DFT results

- SnZnTe2 (space group P63mc), 2D slab, N = 3 layers: rVV10 cleavage energy E_cl 0.40 J m-2
- ScAgZnAl (space group F-43m), (110)-oriented surface, 9.1 Å thick film: LDA workfunction 4.42 eV
- Cu8Al, (100)-oriented film, parent-cubic {110} orientation, thickness of about 8 Å, with replacement of the outermost copper by cobalt: HSEsol density of states within about 0.2 eV of the Fermi energy 0.253 states/eV per atom, spin polarisation in the vicinity of the Fermi level -7.29 %, largest single-site spin moment (m_max) 1.996 Bohr magnetons
- Ta2NbB6 (space group P-31m): TPSS density of states within about 0.4 eV of the Fermi energy 0.322 states/eV per atom
- Sr2RhZn (space group R3m), (11-20)-oriented surface, 4.3 Å thick film: BLYP (remark: doubtful) density of states within about 0.2 eV of the Fermi energy 0.685 states/eV per atom
- Au5Ag4Zn (space group P4/mmm), (110)-oriented surface, 8.1 Å thick film: r²SCAN+SOC workfunction 4.50 eV
- Pt4Se3SO16 (space group Imm2): r²SCAN+D3(BJ) atomic volume 11.7 Å3/atom
- Ga6P4AsSb (space group P3m1), neutral P vacancy (site 1 of 4), 36-atom cell: r²SCAN mean radial displacement of the defect's first coordination shell (positive outward) -0.295 Å, maximum host-atom displacement 0.532 Å
- KPbF2Br (space group Cmcm), (110) surface, 10.8 Å film: N12-SX electron affinity 1.02 eV
- CaSO4 (space group I41/a), Ag_Ca, 1 out of 8: r²SCAN a 4.839 Å, cell length c 11.72 Å, doped-site bond distance d_avg, averaged over the 8 nearest neighbours 2.505 Å, ΔV/V (per-atom volumes) 0.359 %
- Sc4Pd4SnPb (space group P4/m): HSE06 atomic volume 19.2 Å3/atom
- SnGeTe3, 2D slab: r²SCAN (remark: doubtful: the average over energy may be far from the value at the Fermi level itself, and can even change the other way) density of states within about 0.4 eV of the Fermi energy 0.374 states/eV per atom